* low-density a-InGaZnO4 model with ρ = 4.75 g·cm⁻³, Zn atom (bonded to 5 O at 1.88 to 2.46 Å), pristine structure from quench run 2: r2SCAN (remark: such values missed their lab check; a learned potential made the glass) electric quadrupole interaction constant C_Q(⁶⁷Zn) -28.3 MHz, quadrupolar asymmetry parameter ηQ 0.47
* alpha-quartz SiO2 (space group P3221), Cd on Si's site, net spin 1 μB at charge +1 and 0 μB at charge 0: r2SCAN (remark: it has rearranged away from the named sites; the same atoms are lower as another defect; from an extrapolated curve; such barriers missed their lab check, and real ones can be far lower) height of the crossing point above the initial-state minimum in the configuration coordinate diagram, hole capture at q = 0 0.01 eV, Marcus barrier for hole capture in charge state 0 0.02 eV